* Cd2MnTe3 [I-4m2]: r2SCAN meta-GGA rigidity modulus 14 GPa, Young's modulus (Y) 37 GPa
* RhZn5 [Immm]: r2SCAN meta-GGA rigidity modulus 59 GPa, Young's modulus (Y) 155 GPa
* orthorhombic YMnO3 [Pnma]: r2SCAN meta-GGA rigidity modulus 80 GPa, Young's modulus (Y) 208 GPa
* Fe5Pt4 [I4/mmm]: r2SCAN meta-GGA rigidity modulus 64 GPa, Young's modulus (Y) 175 GPa
* Tb3Rh2Cd3 [P-62m]: r2SCAN meta-GGA rigidity modulus 28 GPa, Young's modulus (Y) 75 GPa
* TbRh2Ge2 [I4/mmm]: r2SCAN meta-GGA rigidity modulus 72.4 GPa, Young's modulus (Y) 187 GPa
* Heusler Ni2MnSn [Fm-3m]: r2SCAN meta-GGA rigidity modulus 46 GPa, Young's modulus (Y) 126 GPa
* Sc3P [Cmcm], no spin: r2SCAN meta-GGA rigidity modulus 52.6 GPa, Young's modulus (Y) 129 GPa
* Ti3Ge [I-4]: r2SCAN meta-GGA rigidity modulus 64 GPa, Young's modulus (Y) 165 GPa
* KPN2 [I-42d]: r2SCAN meta-GGA rigidity modulus 66 GPa, Young's modulus (Y) 174 GPa
* Al2Te2Se [Imm2]: r2SCAN meta-GGA rigidity modulus 17 GPa, Young's modulus (Y) 43 GPa
* Cu2InBS4 [I-4]: r2SCAN meta-GGA rigidity modulus 39 GPa, Young's modulus (Y) 103 GPa
* NbV2O7 [Pa-3]: r2SCAN+U rigidity modulus 34 GPa, Young's modulus (Y) 90 GPa
* LaAsTe [Pnma]: r2SCAN+D4 rigidity modulus 38 GPa, Young's modulus (Y) 95 GPa
* Nowotny–Juza LiMgAs: r2SCAN meta-GGA rigidity modulus 41 GPa, Young's modulus (Y) 97 GPa
* Sr3ZnTa2O9 [P-3m1]: r2SCAN meta-GGA rigidity modulus 71 GPa, Young's modulus (Y) 187 GPa